Computed values

[PBEsol] Li2NbTaO6 (R-3), R-3 order with 100% unlike pairs: mh* (harmonic average over directions) = 1.816 m_e
[GW (G₀W₀@PBE)] Ti3GeO8 (Cmmm, #65), (010)-plane biaxial strain: +2.4%: calculated Eg = 2.6 eV
[PBE] zinc-blende GaSb (F-43m), -4.5% biaxial strain in the (111) plane: frequency of the lowest Γ-point optical mode (negative values denote imaginary frequencies) = 221.3 cm⁻¹
[PET-OMAD-S (machine-learned potential)] TiTaGe2Si2 (F222, #22): E_form = -0.5 eV atom⁻¹
[optB86b-vdW] In2AlPAs2 (Imm2, #44), sheared by +4.5% between the [010] and [001] axes: mh* (harmonic average over directions) = 0.110 m_e
[PET-MAD-S 1.6 (machine-learned potential)] BaClI (F-43m, #216): frequency of the lowest Γ-point optical mode (negative values denote imaginary frequencies) = 88.42 cm⁻¹
[PBE] IrPt2NiGe2 (P-4m2): atomic volume = 15 Å³/atom
[PBE] CoAgCu6 (P4/mmm), -2% biaxial strain in the (001) plane: atomic volume = 12 Å³/atom